{"formula": "beta-LiAl", "case": "under biaxial strain of +1.5% in the (110) plane", "xc": "r2SCAN+D3(BJ)-ATM", "mean atomic volume [Å^3/atom]": 16}
{"formula": "TiV5", "sg": "#12", "xc": "MACE-MPA-0 (machine-learned potential)", "mean atomic volume [Å^3/atom]": 14}